With transition-state theory on ωB97M-V//r2SCAN+rVV10, we obtain for (cyclopentadienyl)tris(dimethylamido)hafnium adsorbed on a full inhibitor layer of acetic acid (bound by AcOH + OH* → C2H3O2* + H2O; 3.4 per nm²), less one molecule per cell, on a-SiO₂ with an OH site density of 4.1 sites/nm² (1.45 nm² cell, gas at 10 Pa) (remark: not checked against measurements; one patch of a glass that a learned potential made; the slab has a lower form; with estimated vibrations) a log10 of the equilibrium fractional coverage by the intact molecule at 250 °C, ignoring reactions of -6.3.
With transition-state theory on rev-vdW-DF2//r2SCAN+rVV10, we obtain for MoO2Cl2 adsorbed on a full inhibitor layer of acetic acid (bound by AcOH + NH2* → C2H3O2* + NH3; 4.3 per nm²), less one molecule per cell, on amorphous Si3N4 with 4.3 NH2 and 4.3 NH per nm² (1.16 nm² cell, gas at 10 Pa) (remark: not checked against measurements; one patch of a glass that a learned potential made; the slab has a lower form; with estimated vibrations) a log10 of the equilibrium fractional coverage by the intact molecule at 400 °C, ignoring reactions of -5.6.
With transition-state theory on optB88-vdW//r2SCAN+rVV10, we obtain for tricarbonyl(trimethylenemethane)ruthenium adsorbed on a full inhibitor layer of butanethiol (bound by BuSH → C4H9S* + ½ H2; 5.7 per nm²), less one molecule per cell, on Ru (0001), bare (1.57 nm² cell, gas at 10 Pa) (remark: not checked against measurements; the adsorbed precursor has a lower state, perhaps behind a barrier; with estimated vibrations) a log10 of the equilibrium fractional coverage by the intact molecule at 250 °C, ignoring reactions of -7.8.
With transition-state theory on optB88-vdW//r2SCAN+rVV10, we obtain for methoxo(methyl)bis(methylcyclopentadienyl)hafnium adsorbed on a full inhibitor layer of bis(dimethylamino)dimethylsilane (bound by SiMe2(NMe2)2 → SiC4H12N* + C2H6N*; 1.3 per nm²), less one molecule per cell, on W (110), bare (1.48 nm² cell, gas at 10 Pa) (remark: not checked against measurements; with estimated vibrations) a log10 of the equilibrium fractional coverage by the intact molecule at 250 °C, ignoring reactions of -2.6.